DFT results

SnFe$_3$ (111) (Pm$\bar{3}$m, cubic), 6.5 Å film by PBEsol+DMFT -> largest long-lived d-shell local moment in the paramagnetic state 2.032 μB, max. d-shell μ$_{inst}$ 2.456 μB
CuIr$_7$ (Fm$\bar{3}$m, cubic), neutral iridium antisite on the copper site (Ir$_\text{Cu}$), 32-atom cell, Ir-rich by r2SCAN -> energy of formation -0.34 eV
VHfO$_4$, (001) surface slab, about 10 Å thick ({110} on the underlying tetragonal axes) by HSE06 (remark: doubtful) -> computed VBM–CBM gap 1.42 eV
VZrSb, (100) surface slab, about 8 Å thick (on the ordered crystal's own axes), with Bi for the outermost Sb by PBEsol -> ⟨d$_{NN}$⟩ 2.722 angstrom, thickness d from the bottommost to the topmost atom 7.005 angstrom, shortest interatomic distance between a substituted site and the remainder of the film 2.896 angstrom
Ti$_6$SiC$_2$ (P$\bar{6}$, hexagonal) by WC (remark: doubtful: it includes the strain energy of another functional's geometry) -> formation energy from the elements -0.55 eV atom⁻¹
Hf3Rh2NiGa3 (P31m), neutral Ga-on-Hf antisite, 27-atom cell, from the pure elements by PET-MAD-S 1.6 (machine-learned potential) -> energy of formation 1.46 eV
ordered Ba$_{0.8}$Sr$_{0.2}$Zn (101) (P4/mmm, tetragonal), 11.6 Å film by MS1 -> vacuum work function 2.75 eV
Ga$_2$Ru$_3$Mg$_3$B (P$\bar{6}$2m, hexagonal), neutral boron antisite on the ruthenium site (B$_\text{Ru}$), 27-atom cell by rMS-RPBEl -> DOS within ~0.4 eV of E$_F$ 0.342 states/eV per atom
MnBi$_2$Pd$_3$O$_8$ (P$\bar{1}$, triclinic) by r2SCAN -> lattice parameter a 5.642 angstrom, b-axis length 5.918 angstrom, c-axis length 6.495 angstrom
ordered Ga$_{0.5}$Al$_{0.375}$In$_{0.125}$As$_{0.5}$Sb$_{0.5}$ (Cm, monoclinic) by PET-OMAD-S (machine-learned potential) -> formation energy from the elements -0.04 eV atom⁻¹
ZrLa$_3$O (Pm$\bar{3}$m, cubic), neutral oxygen vacancy (V$_\text{O}$), 40-atom cell by PBEsol -> DOS within ~0.4 eV of E$_F$ 1.102 states/eV per atom
Hf2MnPd9 (P4/mmm), neutral Mn-on-Hf antisite, 24-atom cell, from the pure elements by r2SCAN -> energy of formation 2.36 eV